transition-state theory on r2SCAN+rVV10 predicts that the reaction Mo(cht)(CO)3 → Mo(cht)(CO)2* + CO* (Mo(cht)(CO)3 = tricarbonyl(cycloheptatriene)molybdenum) on bare W(110) (1.13 nm² cell, gas at 10 Pa) (remark: this method missed its lab check on sticking probabilities; the adsorbed molecule has a nearly broken bond; with estimated vibrations) has a base-10 logarithm of the Arrhenius A factor for reaction from the adsorbed precursor state in s⁻¹ at 250 °C of 13.2 and a log10[k(250 °C)/s⁻¹] for the adsorbed precursor state reacting of 8.4.

r2SCAN on r2SCAN+rVV10 geometries predicts that a C atom (bonded to O and 3 C) of intact adsorbed tBuOH on O(2×2)/Ru(0001) surface with hcp-site O at 1/4 ML coverage (coverage 0.99 per nm²) has a Bader atomic charge q(C) in the electronic ground state of 0.45 e.

DFT (r2SCAN) predicts that a Zn atom (bonded to 4 O; 3.25 Å from the defect) at an O vacancy holding two H (charge 0; as two H on metals; the missing O was bonded to 2 In and 2 Zn; nearest metals Zn at 1.9 Å, Zn at 2.3 Å, In at 2.4 Å, In at 2.6 Å and Zn at 2.7 Å) in indium zinc oxide (amorphous, 1 In per 3 Zn) (remark: not checked against measurements; a learned potential made the glass; includes a lasting rearrangement of the glass; with the core hole its sign may differ) has a Zn 1s BE shift (initial state only) vs. mean Zn BE of the defect-free film of 0.13 eV and a Zn 1s binding energy shift in the initial-state approximation, relative to the same atom without the defect of 0.28 eV.

DFT (PBEsol) gives alpha-Al2BaGe2 (r2SCAN structure, axes b < a < c) an a-axis ρ₀λ figure of merit in the constant-mean-free-path approximation of 141 ×10⁻¹⁶ Ω m², a b-axis ρ₀λ figure of merit in the constant-mean-free-path approximation of 75.7 ×10⁻¹⁶ Ω m², a (ρ₀λ)_c, constant mean free path of 247 ×10⁻¹⁶ Ω m² and a product of bulk resistivity and electron mean free path ρ_0λ (constant λ, conductivity averaged over directions) of 123 ×10⁻¹⁶ Ω m².

r2SCAN+rVV10 gives wurtzite GaN alloyed with In at 33.3% of the cation sites ((0001) film at +1% biaxial strain, one quasi-random Ga32In16N48 cell, lowest unconstrained path found for polarization reversal in 48 formula units) a saddle-point volume per cation site of 26.04 Å³, a transition-state c/a ratio of 1.631 and a calculated band-gap energy (at the transition state) of 1.1 eV.

rev-vdW-DF2 gives Si/Ti-terminated Ti5Si3(0001) with adsorbed SiClF3 (remark: the program warned about an electronic state; some starts fell apart, so it may be short-lived) a ΔE_ZPE upon adsorption of -0.02 eV, a q_ads (Bader) of -1.25 e, an adsorbate-induced work function change, one adsorbate per 1.44 nm² of 0.50 eV and a top harmonic vibrational frequency of the adsorbed species of 844 1/cm.

PBE0-D3(BJ)//ωB97X-D3(BJ) predicts that gaseous NiOCl (name: chlorooxonickel) (remark: not checked against measurements) has an ionization energy without geometry relaxation of 11.16 eV, an electron affinity (vertical) of 3.20 eV, an adiabatic electron affinity of 3.18 eV and a vertical detachment energy (VDE) of the anion of 3.27 eV.

ωB97M-V//ωB97X-D3(BJ) gives the gas-phase dissociation AlMe2(OSiMe3)⁺ → AlMe(OSiMe3) + CH3⁺ (remark: not checked against measurements) a fragmentation energy at 0 K of 4.42 eV.

DFT (r2SCAN) gives a free-standing (100) nanofilm (thickness 3 nm) of Mo (molybdenum) (space group Im-3m, no. 229) (19 atomic layers, 300 K, current along [001], by projection on atomic spheres) a surface-state fraction G_SS/G of the ballistic conductance (states over 75% localised within 5 Å of the surface) of 26 %.

HSE06//r2SCAN+rVV10 predicts that the removal of one surface atom as YF3(g) on initially bare bixbyite Y2O3(111), after adsorbing 6.2 HF per nm² (1.94 nm² cell) (remark: not checked against measurements; a rebuilt layer, which a real surface needn't reach; an upper bound) has a removal energy of the most easily removed site found, with surface species providing any ligands of 5.73 eV.

r2SCAN+rVV10 gives the band of the umbrella of CH3 bonded to Si (2 modes per cell) at the reacting site after the step N-H* + SiMe2(NMe2)2 → N-SiMe2(NMe2)* + HNMe2 on β-Si3N4(0001) with surface densities of 6.0 nm⁻² for NH2 and 6.0 nm⁻² for NH (1.5 nm² cell) (remark: not checked against measurements; the product may have lower forms) an infrared band strength per cell for out-of-plane polarisation of 3.3 km/mol.

B2GP-PLYP-D3(BJ)//ωB97X-D3(BJ) predicts that gaseous Co(CO)(NO)(CNMe) (name: carbonyl(methyl isocyanide)(nitrosyl)cobalt) (remark: not checked against measurements; the double hybrid and the other functionals disagree) has an adiabatic electron affinity of 0.34 eV and a vertical detachment energy (VDE) of the anion of 0.96 eV.

DFT (r2SCAN) predicts that a Ga atom (bonded to 4 O; 2.91 Å from the defect) at an O vacancy holding two H (charge 0; as two H on metals; the missing O was bonded to 2 In and 1 Ga; nearest metals Ga at 1.9 Å, In at 2.0 Å, In at 2.5 Å, Zn at 3.1 Å and Ga at 3.4 Å) in a-InGaZnO4 cooled at a rate of 3 × 10¹² K/s (remark: such values missed their lab check; a learned potential made the glass; the sign means little, as η is near 1) has a ⁷¹Ga quadrupolar coupling constant C_Q of 23.9 MHz and a quadrupolar asymmetry parameter η_Q of 0.99.

rev-vdW-DF2 predicts that pseudomorphic Cu on Al(111) (remark: the same calculation in r2SCAN+rVV10 missed its lab check on wetting) has a layer 1 addition energy per atom, relative to the equilibrium bulk metal (negative: wets) of 0.19 eV, an incremental formation energy per atom of layer 2 vs. unstrained bulk metal of 0.15 eV, an incremental formation energy per atom of layer 3 vs. unstrained bulk metal of 0.18 eV, a surface energy change Δγ at 1 ML, with the film metal referenced to its bulk of 0.43 J m⁻², an adsorption energy per atom of the first monolayer, free-atom reference (positive = exothermic) of 3.41 eV and a ΔE_bury per atom (first ML beneath one substrate layer) of -0.32 eV.

ωB97M-V//ωB97X-D3(BJ) gives the gas-phase ligand exchange Pt(CH3)3Cp + SiH2Cl2 → Pt(CH3)2CpCl + SiH2ClCH3 (remark: not checked against measurements) a Δ_rH(298 K) of 16.9 kJ mol⁻¹, a Gibbs free energy change for the reaction at 100 °C and 1 bar of 21.2 kJ mol⁻¹, a Gibbs free energy change for the reaction at 200 °C and 1 bar of 22.0 kJ mol⁻¹, a Gibbs free energy change for the reaction at 300 °C and 1 bar of 22.6 kJ mol⁻¹ and a Gibbs free energy change for the reaction at 400 °C and 1 bar of 23.3 kJ mol⁻¹.

r2SCAN+rVV10 gives HCl adsorbed on Cu(100), with half a layer of Cl in fourfold hollows (c(2×2)) (coverage 0.99 per nm², intact) an adsorbate net charge from Bader analysis of -0.01 e and an adsorbate-induced work function change of 0.30 eV.

DFT (r2SCAN) gives an O atom (bonded to 3 In; 3.80 Å from the defect) at an O vacancy holding two H (charge +2; as one H on metal and a hydroxyl; the missing O was bonded to 2 In and 2 Zn; nearest metals Zn at 1.9 Å, In at 2.2 Å, In at 2.2 Å, Zn at 2.6 Å and Zn at 3.5 Å) in amorphous In-Ga-Zn oxide (In:Ga:Zn = 2:1:1) (remark: not checked against measurements; a learned potential made the glass; without the cell's charged background, about 0.2 eV higher per unit of positive charge; with the core hole its sign may differ) an O 1s BE shift (initial state only) vs. mean O BE of the defect-free film of -0.30 eV and an O 1s binding energy shift in the initial-state approximation, relative to the same atom without the defect of 0.16 eV.

r2SCAN+rVV10 gives monolayer MoS2 with Cl_S substitutions at a density of 2.9 nm⁻² (1.40 nm² cell) an energy of the slab's highest occupied electronic state, with the vacuum level at zero of -4.71 eV and an E_LUMO − E_vac of the slab of -4.35 eV.

r2SCAN+rVV10//rev-vdW-DF2 gives the reaction SiF2I* → SiFI* + F* on Si-terminated Mo3Si(110) (remark: the same calculation in rev-vdW-DF2 missed its lab check) an activation barrier relative to the adsorbed reactant of 0.88 eV.

r2SCAN-D4//ωB97X-D3(BJ) predicts that gaseous In(CH2Ph)Cl2 (name: (benzyl)dichloroindium) (remark: not checked against measurements) has an ionization energy without geometry relaxation of 8.47 eV, a first adiabatic ionization energy of 8.06 eV, an electron affinity (vertical) of 0.67 eV, an adiabatic electron affinity of 2.00 eV and a vertical detachment energy (VDE) of the anion of 2.81 eV.

RPBE + Boltzmann transport gives cuprostibite (dicopper antimonide) (remark: the same calculation in r2SCAN missed its lab check) an electron-phonon resistivity at 673 K along [100] of 26.8 μΩ-cm, a c-axis phonon-limited resistivity at 673 K of 31.1 μΩ-cm and a phonon-limited electrical resistivity at 673 K, averaged over directions of 28.1 μΩ-cm.

harmonic transition-state theory on optB88-vdW//rev-vdW-DF2 gives the reaction SiF2I* → SiF2* + I* on Si-terminated IrSi(011) (axes b < a < c) (remark: the same calculation in rev-vdW-DF2 missed its lab check on barriers) a log10 k_f(200 °C) in s⁻¹ of 11.4, a log10 k_f(300 °C) in s⁻¹ of 11.5, a log10 k_f(400 °C) in s⁻¹ of 11.6 and a log10 of the backward rate constant in site⁻¹ s⁻¹ at 300 °C and unit coverages of 7.1.

DFT (r2SCAN) predicts that an O atom (bonded to 2 In and 1 Ga; 3.43 Å from the defect) at interstitial H (charge +1; as a hydroxyl; nearest metals Ga at 2.4 Å, Ga at 2.5 Å, Ga at 2.6 Å, Ga at 2.6 Å and In at 2.7 Å) in amorphous mixed oxide of indium, gallium and zinc in the atomic proportions 1:4:1 (remark: not checked against measurements; a learned potential made the glass; without the cell's charged background, about 0.2 eV higher per unit of positive charge; with the core hole its sign may differ) has an O 1s BE shift (initial state only) vs. mean O BE of the defect-free film of -0.47 eV and an O 1s binding energy shift in the initial-state approximation, relative to the same atom without the defect of 0.06 eV.

B2GP-PLYP-D3(BJ)//ωB97X-D3(BJ) predicts that the gas-phase dissociative ionization e⁻ + Ru(CO)3(NMe3) → Ru(CO)3 + NMe3⁺ + 2 e⁻ (remark: not checked against measurements) has a 0 K thermochemical limit for the reaction of 9.51 eV.